{"compound": "YBi6SbS12", "space_group": "P21/m", "method": "r2SCAN+rVV10", "bulk modulus [GPa]": 39}
{"compound": "CsBa2PCl2", "space_group": "P63/mmc", "method": "r2SCAN+rVV10", "bulk modulus [GPa]": 26}